Compound; Case; Functional; Remark; Result
(101) surface of α-cristobalite SiO2 with a single-silanol density of 4.9 nm⁻²; Ti atom (bonded to 4 I, and to O of the surface) of intact adsorbed TiI4, surface coverage 0.61 nm⁻²; HSE06 ΔSCF on r2SCAN+rVV10 geometries; "not checked against measurements; less sure for a transition metal in a compound"; core-level Ti 2p3/2 binding-energy shift (relative to Ti bonded to 4 I in gaseous titanium tetraiodide) -0.47 eV
gaseous ZrPhCl3; name: trichloro(phenyl)zirconium; B2GP-PLYP-D3(BJ)//ωB97X-D3(BJ); not checked against measurements; "VIE 9.51 eV; adiabatic ionization energy 8.86 eV; vertical first electron affinity 0.92 eV; adiabatic electron affinity Eea 1.30 eV; vertical detachment energy of the anion 1.71 eV"